Computed values

Formula & System & Functional & Remark & ΔE$_{rxn}$ per molecule (vs uncoated surface + gas, negative if favourable) [eV] & Areal reaction energy ΔE/A (uncoated surface and gas as reference, ΔE < 0 favorable) [eV/nm²] \\
\hline
clean AlN(10-10) & ordered monolayer of the carboxylic acid C12H24O3 (R-COOH → RCOO* + H*, R = 11-hydroxyundecyl, H* on a surface anion), molecular coverage 3.24 nm⁻², 1 per periodic cell & rev-vdW-DF2 & not checked against measurements & -5.43 & -17.6 \\